Calculated properties

Ag5Pd6Sb (space group Pmmm), (113) surface
functional: RPBE
adsorption energy of intact O2 (RPBE): -0.08 eV

Cr2W (space group Fd-3m), (331) surface, spin-paired calculation
functional: r2SCAN
WF: 4.34 eV